Simulation summary

crystal	method	remark	result
Al(CH3)3F_ads + MoF4_ads → Al(CH3)2F_ads + Mo(CH3)F4_ads over Mo(110)	harmonic transition-state theory on r2SCAN+rVV10//rev-vdW-DF2	the same calculation in rev-vdW-DF2 missed its lab check on barriers	base-10 logarithm of the per-site forward rate constant in s⁻¹ at 200 °C and unit coverages 1.9; base-10 logarithm of the per-site forward rate constant in s⁻¹ at 300 °C and unit coverages 3.7; base-10 logarithm of the per-site forward rate constant in s⁻¹ at 400 °C and unit coverages 5.0
the reaction CH2C(C)CCHCHC* → CCHCHC* + CH2CC* on Ru(0001)	harmonic transition-state theory on r2SCAN+rVV10//rev-vdW-DF2	the same calculation in rev-vdW-DF2 missed its lab check on barriers	log10 k_fwd (s⁻¹) at 200 °C 5.3; log10 k_fwd (s⁻¹) at 300 °C 6.8; log10 k_fwd (s⁻¹) at 400 °C 7.8; log10 kb (s⁻¹ per site, unit coverages) at 300 °C 2.1